DFT results

Q: What does r2SCAN+rVV10 give for a 5-atom Cu cluster on hydroxylated monoclinic HfO2(-111), with 2.3 terminal OH and 2.3 bridging OH per nm² (lowest form found, unreacted with the surface) (remark: this method missed its lab check; the flat form isn't level)?
A: The binding energy per atom against isolated adatoms (positive if bound) is 1.14 eV and the energy to detach one atom as an isolated adatom is 0.86 eV.

Task: estimate the HSE06 + one-dimensional multiphonon theory result for B on Al's site next to a vacancy of N in wurtzite AlN in P63mc (net spin 1 μB at charge -2 and 0 μB at charge -3, in a metastable form at charge -2) (remark: it has rearranged away from the named sites; one charge is never the lowest (negative U); the same atoms are lower as another defect; such values missed their lab check badly, and real capture can be far faster).
Answer: direct multiphonon capture cross-section at 300 K (electron capture at charge -2) 1.1e-19 cm², direct multiphonon capture cross-section at 150 K (electron capture at charge -2) 7e-21 cm², direct multiphonon capture cross-section at 450 K (electron capture at charge -2) 3.7e-19 cm², direct multiphonon capture coefficient at 300 K (electron capture at charge -2) 2.3e-12 cm³/s and activation energy of the capture cross-section near 300 K (electron capture at charge -2) 0.09 eV

Task: estimate the HSE06-D3(BJ)//r2SCAN+rVV10 result for the reaction Ni* + 2 F* + 2 Si(CH3)3(OCH3)(g) → Ni vacancy + Ni(OCH3)2(g) + 2 SiF(CH3)3(g) at a top Ni atom (originally bonded to 5 F) on (110) facet of NiF2 (in-plane supercell area: 1.20 nm2) (remark: r2SCAN+rVV10 missed its lab check on which materials etch).
Answer: overall reaction energy per atom removed 4.50 eV

Q: What does ωB97M-V//ωB97X-D3(BJ) give for gaseous MoCl3(NCMe) (name: (acetonitrile)trichloromolybdenum) (remark: not checked against measurements; the ion may have a lower form)?
A: The adiabatic electron affinity (the anion is rearranged) is 2.50 eV.

Task: estimate the HSE06+D3(BJ)//r2SCAN+rVV10 result for an adsorbed iron cluster of 6 atoms on single-layer WS2 (non-reacted adsorption configuration) (remark: the same calculation in r2SCAN+rVV10 missed its lab check; the flat form isn't level).
Answer: energy of the heaped or upright form less the flat-lying form -0.92 eV

Q: What does RPBE on rescaled r2SCAN geometries give for an extra N atom in amorphous W2C (in one cell, at the highest saddle of the easiest endless path, with nearby atoms C 1.84, W 2.05, W 2.07, W 2.11, W 2.13, W 2.59 Å away, without zero-point energy) (remark: not checked against measurements; for H in metallic glasses such barriers are mostly above the measured ones; a learned potential made the glass)?
A: The activation energy of permeation (per atom, from N2 gas) is 1.83 eV and the activation energy of diffusion is 2.56 eV.

Task: estimate the r2SCAN meta-GGA result for Ta on Ir's site in IrSi in Pnma.
Answer: Bader charge of Ta 1.43 e, magnetic moment of Ta 0 μB, relaxation volume 5.3 Å³, shortest Ta-Si distance 2.57 Å and shortest Ta-Ir distance 2.70 Å

Task: estimate the r2SCAN+rVV10 on rev-vdW-DF2 geometries result for an ordered monolayer of the phosphonic acid C12H27O3P (R-PO(OH)2 → RPO3H* + ½ H2, R = dodecyl) on adsorbate-free Re(0001) surface (surface density 3.81 molecules per nm², 1 in each cell) (remark: not checked against measurements).
Answer: reaction energy per molecule (from the uncoated surface and the gas, negative if favourable) -3.42 eV and work function of the uncoated surface 5.18 eV

Q: What does r2SCAN meta-GGA give for the F_i–Zn_Ga complex in GaN (gallium nitride) (q = 0) (remark: such values missed their lab check)?
A: The initial-state N 1s binding-energy shift from the perfect crystal (one atom 3.6 Å from the defect's centre) is 0.16 eV.

Task: estimate the optB88-vdW//rev-vdW-DF2 result for the C(O)CCHCH2CHCCH2CH2 ring adsorbed on Pt(111) (remark: the same calculation in rev-vdW-DF2 missed its lab check).
Answer: formation energy (against H2O(g), CH4(g) and H2(g)) 7.71 eV

Q: What does transition-state theory on rev-vdW-DF2//r2SCAN+rVV10 give for the reaction O-H* + ZrCl4 → O-ZrCl3* + HCl (first ligand exchange) on chlorinated α-Al2O3(0001), with 5.1 terminal Cl and 5.1 bridging OH per nm² (1.37 nm² cell) (remark: r2SCAN+rVV10 missed its lab check on barriers)?
A: The log10 of the rate constant of crossing the barrier in s⁻¹ (from the adsorbed state, 300 °C) is -3.7 and the log10 of the rate constant of crossing the barrier in s⁻¹ (from the adsorbed state, 400 °C) is -1.3.

Task: estimate the r2SCAN+rVV10 on r2SCAN geometries result for the recoil ejection of H2O from the surface of HCl-dosed clean amorphous InGaZnO4, 6.0 HCl/nm² (T = 0 K, supercell area 1.16 nm², outward normal recoil of the whole H2O species, with its O atom 1.87 Å deeper than the topmost atom and 1 O–Ga bond to the surface) (remark: not checked against measurements; a learned potential made the glass).
Answer: frozen-atom removal energy (to take neutral H2O far away with every atom frozen) 2.89 eV